Computed values

* triclinic Ge4 Pa2 Pd3 (space group #2): r2SCAN net magnetic moment 0.00 μB per atom
* tetragonal As1 Sb1 Th1 (space group #139): r2SCAN net magnetic moment 0.00 μB per atom
* CsLa2GeCl2 (space group P-3m1): r2SCAN+rVV10 net magnetic moment 0.00 μB per atom
* rhombohedral B2 K1 O6 Ta1 (space group #148): r2SCAN+rVV10 net magnetic moment 0.00 μB per atom
* orthorhombic Be1 Cl4 Na2 (space group #31): r2SCAN net magnetic moment 0.00 μB per atom
* hexagonal Al1 Hg1 O2 (space group #194): r2SCAN (remark: the magnetic order is undecided) net magnetic moment 0.06 μB per atom
* tetragonal I1 La1 N2 Th1 (space group #107): r2SCAN+rVV10 net magnetic moment 0.00 μB per atom
* monoclinic Gd1 P5 (space group #11): r2SCAN net magnetic moment 0.00 μB per atom
* cubic K₃Sb (space group #225): r2SCAN+rVV10 net magnetic moment 0.00 μB per atom
* monoclinic B3 Li6 Nd1 O9 (space group #14): r2SCAN (remark: 4f moments left out) net magnetic moment 0.00 μB per atom
* LiZn2InS4 (space group I-42m): HSE06 net magnetic moment 0.00 μB per atom
* orthorhombic Ni1 Sn4 Sr1 (space group #63): PBE net magnetic moment 0.00 μB per atom